First-principles data

## antiperovskite rubidium auride oxide(110) surface [Pm3̄m]
r²SCAN+rVV10 results
surface energy: 0.3 J/m2

## indium(III) chloride(112̄) surface [C2/m]
r²SCAN+rVV10 results
surface energy: 0.2 J/m2

## yttrium thorium nitride (Y₃ThN₄) [Pm3̄m], (100) surface
r²SCAN results
surface energy: 1.1 J/m2

## niobium diarsenide(201̄) surface [C2/m]
r²SCAN results
surface energy: 1.1 J/m2

## Li4PtIn [P6/mmm], (20-21) surface
r²SCAN results
surface energy: 0.8 J/m2

## barium zinc germanide (BaZnGe) [P6̄m2], (101̄1) surface
GGA-PBE results
surface energy: 0.6 J/m2

## potassium cobalt oxide (KCoO₂) [R3̄m], (101̄7) surface, spin-paired calculation
r²SCAN+rVV10 results
surface energy: 1.0 J/m2

## barium carbide (BaC₆) [P6₃/mmc], (0001) surface
r²SCAN+rVV10 results
surface energy: 0.6 J/m2

## Pt5AgP [P4/mmm], (001) surface, another cut
r²SCAN+rVV10 results
surface energy: 1.9 J/m2

## BaRh2Pb2 [I4/mmm], (001) surface
GGA-PBE results
surface energy: 0.5 J/m2

## Zr₂Si₂AsTe(001) surface [I4/mmm]
r²SCAN results
surface energy: 0.1 J/m2

## Ba-Ir-Pt-Ga compound Ba₂IrPtGa₂ [P6̄m2], (101̄2) surface
r²SCAN+rVV10 results
surface energy: 0.8 J/m2

## Ca-W-Al compound CaW₂Al₄ [I4/mmm], (112) surface
r²SCAN results
surface energy: 1.9 J/m2

## Au-Zr-Sn compound Au₂ZrSn [Fm3̄m], (110) surface
r²SCAN results
surface energy: 0.7 J/m2

## cesium zinc aluminum sulfide (CsZn₂AlS₄) [Ima2], (100) surface, another termination
r²SCAN+rVV10 results
remark: may be polar
surface energy: 0.6 J/m2

## actinium indium silicide (AcInSi) [Imma], (011) surface
r²SCAN results
surface energy: 0.8 J/m2

## lead iodide(013) surface [Pmmn]
rev-vdW-DF2 results
surface energy: 0.1 J/m2

## barium ruthenium zinc phosphide (Ba₂Ru₃ZnP₄) [P4/nmm], (001) surface
r²SCAN+rVV10 results
surface energy: 0.9 J/m2

## MAX-phase Ti₂GaN(202̄1) surface
r²SCAN results
surface energy: 2.2 J/m2

## yttrium palladium silicide (YPd₂Si) [Pnma], (211) surface
r²SCAN results
surface energy: 1.4 J/m2

## Ba-Au-Bi compound BaAuBi [P6̄m2], (101̄2) surface
r²SCAN+rVV10 results
surface energy: 0.7 J/m2

## Zr-Zn-Al compound ZrZn₂Al [P4/mmm], (001) surface
r²SCAN results
surface energy: 1.7 J/m2

## LaPt2B [P6222], (10-10) surface
r²SCAN results
surface energy: 1.4 J/m2

## Ca3Ag2Si4 [P-62m], (10-10) surface
r²SCAN results
surface energy: 0.9 J/m2